Calculated properties

With GGA-PBEsol, we obtain for a nanosheet of SnSe (biaxially strained in plane by +2.4%) an electron affinity of 3.64 eV.